Simulation summary

* non-crystalline In-Zn oxide of metal composition In:Zn = 2:1, 12 O atoms (those within 4 Å of the defect) at an O vacancy (charge +2; the missing O was bonded to 2 In and 2 Zn; nearest metals Zn at 2.1 Å, In at 2.4 Å, Zn at 2.5 Å, In at 2.7 Å and In at 3.2 Å): DFT (r2SCAN) (remark: not checked against measurements; a learned potential made the glass; without the cell's charged background, about 0.2 eV higher per unit of positive charge) site-averaged initial-state O 1s CLBE shift relative to the same sites without the defect 0.33 eV